Crystal	Space group	Method	E_f [eV per atom]
HfTaPb5Te	P4/nmm	r2SCAN+rVV10	-0.17
PdPtIn4	P4/mmm	DFT (r2SCAN)	-0.54
orthorhombic Ca5MgP4	Pmn21	r2SCAN+rVV10	-1.26
CNOF5	Cm	rev-vdW-DF2	-1.38